Simulation summary

Crystal; System; Functional; Remark; Harmonic normal-mode frequency [cm-1]; Harmonic frequency of the deuterated isotopologue (D replacing H) [cm-1]
amorphous SiO2 surface with 4.1 OH groups per nm²; "band of the bend of OH bonded to Si (the highest in wavenumber of 3 such; one mode per cell) at the reacting site before the step O-H* + SiMe3(OEt) → O-SiMe2(OEt)* + CH4, lateral cell size 1.5 nm²"; r²SCAN+rVV10; "such values missed their lab check in r2SCAN+rVV10; one small patch, and a learned potential made the glass"; 1142; 856